Calculated properties

[r²SCAN+rVV10] hydroxylated monoclinic HfO2(-111), with 2.3 terminal OH and 2.3 bridging OH per nm², band of the bend of OH bonded to two Hf (the lower in wavenumber of 2 such; 2 modes per cell) at the reacting site after the step O-H* + MoOCl4 → O-MoOCl3* + HCl, 1.3 nm² cell (remark: such values missed their lab check in r2SCAN+rVV10; other bonds also changed, which the equation doesn't show; the product may have lower forms; less sure, as it couples to atoms that were held): ω_harm (intensity-weighted mean) = 683 cm-1, harmonic wavenumber after deuteration (H → D) = 527 cm-1
[ωB97M-V/C-PCM//B3LYP-D4] the aqueous cleavage of the Si-O bond of Si(OH)2-O in the ring Si(OH)2O(SiH2O)4 (a cluster model of SiO2) by H2F3⁻, 3 further explicit waters, etchant at 1 mol/L, associative path (remark: this method missed its lab check): G(reactant complex) − G(separated reactants) at 25 °C = 11.3 kJ/mol, G(TS1) − G(separated reactants) for Si–F bond formation with H transfer at 25 °C = 41.9 kJ/mol, free energy of the adduct intermediate relative to the isolated reactants at 25 °C = 28.2 kJ/mol, ΔG(TS2, Si–O cleavage + 2 H transfers) vs. separated reactants at 25 °C = 44.0 kJ/mol, G_rel of the product complex (25 °C, reference: infinitely separated reactants) = 3.3 kJ/mol
[r2SCAN] Cd-doped wurtzite ZnS with Cd on 41.7% of cation sites, fully relaxed, single Zn28Cd20S48 SQS (remark: not checked against measurements): κ⊥ (static, perpendicular to c, fixed strain) = 8.65, static k value along c at fixed strain = 9.17, εxx^∞ (x ⊥ c) = 5.39, extraordinary component of the high-frequency dielectric tensor, E ∥ c = 5.50
[PBEsol] α-PbO2-type polymorph of TiO2 with 1 Sb-for-Ti and 1 N-for-O substitutions in 16 f.u., energetically preferred among sampled configurations, mechanically free (remark: the same calculation in r2SCAN+rVV10 missed its lab check; these methods wrongly put other TiO2 phases below rutile; the α-PbO2-type cell's phonons weren't tested): total energy referenced to the rutile polymorph = -23.3 meV per formula unit
[one-shot HSE06 on r²SCAN+rVV10 orbitals and geometries] free-standing α-PbO2-type (Pbcn) TiO2(100) slab with 6 cation layers, orientation given for a 4.5 × 5.5 × 4.9 Å bulk cell, each surface carrying 1 adsorbed H2O per 27 Å² (remark: not checked against measurements; these methods wrongly put other TiO2 phases below rutile): total energy minus the energies of bulk rutile (P42/mnm) and isolated H2O at 0 K = 135.1 meV per cation, bulk energy difference ΔE (parent crystal minus P42/mnm rutile) = -8.7 meV per cation
[ωB97M-V/SMD//B3LYP-D4] Ge–Si oxidation by ClO⁻(aq) in SiGe modeled as the GeH2(OH)-SiH3 cluster, multistep oxidation in 1 M etchant with 3 extra explicit solvent waters (remark: this method missed its lab check; no saddle was found, so a constrained structure stands in for it): electronic energy of transition state 1 (germanium–oxygen bond formation) referenced to the infinitely separated reactants = -21.9 kJ/mol
[DD-PBE0 on HSE06 geometries] 4H-SiC, point defect Au_{i}, 4H polytype, charge +2, spin 1/2, about Cs symmetry, nucleus: Si with 4 C at 1.84 to 1.90 Å, 1 Au at 2.31 Å and 5 Si at 2.40 to 2.49 Å, part of the defect, 3.72 Å from the atom with the most spin (remark: the isotropic part lacks core polarization): isotropic ²⁹Si hyperfine parameter A_iso = -14.6 MHz, axial spin-dipolar term b of the ²⁹Si A-tensor (A∥ = a_iso + 2b) = -1.53 MHz
[r²SCAN+rVV10] initially bare rutile SnO2(110), after adsorbing 4.7 HF per nm², 1.29 nm² cell (remark: from a provisional projection; sensitive to the slab's thickness): initial mean ICOHP of intact Sn–O backbonds, surface Sn later bonded to 1 added F = -5.00 eV, ICOHP_avg,after of retained Sn–O back bonds for surface Sn coordinated by 1 added F = -4.56 eV
[B2GP-PLYP-D3(BJ)//ωB97X-D3(BJ)] gas-phase dissociative ionization e⁻ + Hf(NMe2)(OH)2 → Hf(OH)2 + NMe2⁺ (rearranged) + 2 e⁻ (remark: not checked against measurements): thermochemical threshold at 0 K = 9.57 eV
[PW6B95-D3(BJ)//ωB97X-D3(BJ)] formation of Ga(C2H4)(C2H5)2 and HBr from Ga(C2H5)3 and a free Br atom via gas-phase abstraction (remark: the same calculation in ωB97M-V missed its lab check on activation energies; the saddle lies below the separated products): 298 K activation enthalpy for the doublet channel measured from the separated-reactant asymptote = -8.5 kJ/mol
[r2SCAN] Ru [P63/mmc, No. 194], Si_Ru + H_i defect complex, supercell size: 96 sites: distance between the silicon and hydrogen atoms in the most energetically favorable arrangement found = 3.30 Å
[r²SCAN with semicore states] amorphous InZnO_x (In/Zn = 1/5), O atom (bonded to 4 Zn at 1.91 to 2.14 Å), quenched structure 5, no defects (remark: such values missed their lab check; a learned potential made the glass): ¹⁷O C_Q = 2.86 MHz
[harmonic transition-state theory on optB88-vdW//rev-vdW-DF2] bond scission of adsorbed CHCHCCHCO that gives CHCHCCHC* and O* on iridium (100) (remark: the same calculation in rev-vdW-DF2 missed its lab check on barriers): log10(kf/s⁻¹) at 200 °C = 0.8, log10(kf/s⁻¹) at 300 °C = 2.8, log10(kf/s⁻¹) at 400 °C = 4.2, log10 of the reverse reaction rate per site in s⁻¹ at unit coverages and 300 °C = 4.7
[HSE06] C_i near the a-HfO2/a-InGaZn4O7 interface, 4.5 Å into the amorphous InGaZn4O7 from interface 2, bonded to 3 O at charge +4, bonded to 1 Ga + 2 O at charge +2 (remark: one site in one model; one charge is only metastable; the glass itself may hold the carrier; includes a wider rearrangement of the stack; the defect moves or rebonds away from this site; not converged with the cell's size; this method missed its lab check; includes rebonding): energy of the vertical +3 → +4 charge transition level measured from the valence band edge of amorphous InGaZn4O7 = 0.86 eV, structural relaxation energy after vertical charging, q = +3 to q = +4 = 1.77 eV, ΔQ (+4/+3) = 11.6 amu^½ Å
[r2SCAN] amorphous GaZnO_x (Ga/Zn = 2/1), O atom (bonded to 1 Ga and 2 Zn; 3.81 Å from the defect) at interstitial H (charge -1; as a hydroxyl; nearest metals Ga at 2.4 Å, Zn at 2.5 Å, Zn at 2.6 Å, Zn at 2.6 Å and Ga at 2.7 Å) (remark: not checked against measurements; a learned potential made the glass; metals trap two of the electrons; includes a lasting rearrangement of the glass; without the cell's charged background, about 0.2 eV higher per unit of positive charge; with the core hole its sign may differ): initial-state O 1s binding energy relative to the average for oxygen in the defect-free film = -0.09 eV, initial-state oxygen 1s core-electron binding energy minus that of the same atom without the defect = 0.30 eV
[G0W0@ωB97X-D3(BJ)//ωB97X-D3(BJ)] gaseous Ti(MeCp)I3, name: triiodo(methylcyclopentadienyl)titanium (remark: not checked against measurements): IE of occupied level 19, numbered from the top with degenerate levels merged = 20.4 eV, IE of occupied level 20, numbered from the top with degenerate levels merged = 22.2 eV, IE of occupied level 21, numbered from the top with degenerate levels merged = 23.5 eV, IE of occupied level 22, numbered from the top with degenerate levels merged = 24.7 eV, IE of occupied level 23, numbered from the top with degenerate levels merged = 28.1 eV